DFT results

Formula, Symmetry, System, Functional, Remark, Result
Co2Cu3, #166, "under biaxial strain of +3% in the (0001) plane, other dimensions fixed", MACE-MPA-0 (machine-learned potential), -, energy relative to the unstrained structure 23.85 meV/atom; ⟨σ∥⟩ (tension positive) 10.13 GPa
InGaN2, #156, (0001)-plane biaxial strain: -1.5%, r2SCAN, -, energy relative to the unstrained structure 6.126 meV/atom; ⟨σ∥⟩ (tension positive) -4.920 GPa
HfWN2, #187, "-2.4% [0001] uniaxial strain, lateral dimensions fixed", PET-MAD-S 1.6 (machine-learned potential), -, energy relative to the unstrained structure 10.96 meV/atom; uniaxial normal stress (compression negative) -13.80 GPa
TiSi2O6, C2, +0.75% biaxial strain in the (001) plane, r2SCAN+D3(BJ), -, energy relative to the unstrained structure 0.318 meV/atom; ⟨σ∥⟩ (tension positive) 0.489 GPa
enargite-type Cu3PSe4, -, (100)-plane biaxial strain: -1%, PET-OMAD-S (machine-learned potential), -, energy relative to the unstrained structure 1.551 meV/atom; ⟨σ∥⟩ (tension positive) -1.236 GPa
Cu3TaTe3Se, R3m, "+2.4% biaxial strain in the (10-10) plane, other dimensions held", PBEsol, -, energy relative to the unstrained structure 5.682 meV/atom
FePtAs, #189, (0001)-plane biaxial strain: -3.6%, PET-OMat-S (machine-learned potential), -, energy relative to the unstrained structure 21.93 meV/atom; ⟨σ∥⟩ (tension positive) -4.376 GPa
Hf5Zr2C7, C2/m, -2% biaxial strain in the (100) plane, PET-OMAD-S (machine-learned potential), -, energy relative to the unstrained structure 14.30 meV/atom; ⟨σ∥⟩ (tension positive) -9.718 GPa
SnPtS2Se2, #156, [11-20]–[0001] shear strain: +3.38%, LDA, -, energy relative to the unstrained structure 1.240 meV/atom; shear stress σs 0.574 GPa
CoAgCuPd, #156, "under biaxial strain of +2.4% in the (0001) plane, other dimensions fixed", EAM (force field), -, energy relative to the unstrained structure 13.98 meV/atom; ⟨σ∥⟩ (tension positive) 5.602 GPa
Hf4ZrN5, #71, (001)-plane biaxial strain: +1.5%, r2SCAN, doubtful, energy relative to the unstrained structure 8.014 meV/atom
ScPb2NbO6, Amm2, -2% biaxial strain in the (001) plane, MACE-MPA-0 (machine-learned potential), -, energy relative to the unstrained structure 8.780 meV/atom; ⟨σ∥⟩ (tension positive) -4.936 GPa